At the DFT-r2SCAN level, RhMo<sub>2</sub>Ti<sub>2</sub> in I4/mmm shows an unscreened Drude plasma frequency ħω_p of 3.92 eV, a lowest unscreened intraband plasma energy over electric-field directions of 2.44 eV, a lowest-energy plasmon of 10.81 eV, an absorptance averaged over the solar spectrum in the opaque limit of 37 %, a visible light transmittance of a 10 nm film of 12 % and a width of the hyperbolic frequency range of 0.00 eV. At the DFT-r2SCAN level, Sc<sub>4</sub>CS<sub>2</sub> in Cmmm shows an unscreened Drude plasma frequency ħω_p of 3.36 eV, a lowest unscreened intraband plasma energy over electric-field directions of 2.61 eV, a lowest-energy plasmon of 18.29 eV, an absorptance averaged over the solar spectrum in the opaque limit of 57 %, a visible light transmittance of a 10 nm film of 52 % and a width of the hyperbolic frequency range of 0.00 eV. At the DFT-r2SCAN level, Sr2Pd6As3 in P-62m shows an unscreened Drude plasma frequency ħω_p of 2.70 eV, a lowest unscreened intraband plasma energy over electric-field directions of 2.50 eV, a lowest-energy plasmon of 11.86 eV, an absorptance averaged over the solar spectrum in the opaque limit of 46 %, a visible light transmittance of a 10 nm film of 27 % and a width of the hyperbolic frequency range of 0.00 eV. At the DFT-r2SCAN level, CuNiY<sub>2</sub>C in P4/mmm shows an unscreened Drude plasma frequency ħω_p of 4.42 eV, a lowest unscreened intraband plasma energy over electric-field directions of 3.81 eV, a lowest-energy plasmon of 13.66 eV, an absorptance averaged over the solar spectrum in the opaque limit of 47 %, a visible light transmittance of a 10 nm film of 33 % and a width of the hyperbolic frequency range of 0.00 eV. According to r2SCAN+rVV10, Bi<sub>4</sub>AgPt<sub>3</sub>Ba<sub>2</sub> in P-4m2 has an unscreened Drude plasma frequency ħω_p of 3.69 eV, a lowest unscreened intraband plasma energy over electric-field directions of 2.56 eV, a lowest-energy plasmon of 11.07 eV, an absorptance averaged over the solar spectrum in the opaque limit of 46 %, a visible light transmittance of a 10 nm film of 36 % and a width of the hyperbolic frequency range of 0.00 eV. According to DFT-r2SCAN, AlAu<sub>4</sub> in P2<sub>1</sub>3 has an unscreened Drude plasma frequency ħω_p of 3.65 eV, a localised surface plasmon Q factor (−ε<sub>1</sub>/ε<sub>2</sub>) for 633 nm light of 0.62, an absorptance averaged over the solar spectrum in the opaque limit of 30 %, a visible light transmittance of a 10 nm film of 21 % and a mean imaginary dielectric constant ε₂ due to interband transitions at wavelengths of 800 to 2500 nm of 62. At the DFT-r2SCAN level, Sn<sub>3</sub>Mg<sub>5</sub>Cs<sub>2</sub> in I4/mmm shows an unscreened Drude plasma frequency ħω_p of 1.56 eV, a lowest unscreened intraband plasma energy over electric-field directions of 0.58 eV, a lowest-energy plasmon of 9.26 eV, an absorptance averaged over the solar spectrum in the opaque limit of 51 %, a visible light transmittance of a 10 nm film of 16 % and a width of the hyperbolic frequency range of 0.15 eV. According to DFT-r2SCAN, PdZr<sub>3</sub>S in Cmcm has an unscreened Drude plasma frequency ħω_p of 3.08 eV, a lowest unscreened intraband plasma energy over electric-field directions of 2.45 eV, a localised surface plasmon Q factor (−ε<sub>1</sub>/ε<sub>2</sub>) for 633 nm light of 0.23, an absorptance averaged over the solar spectrum in the opaque limit of 43 %, a visible light transmittance of a 10 nm film of 26 % and a mean imaginary dielectric constant ε₂ due to interband transitions at wavelengths of 800 to 2500 nm of 37.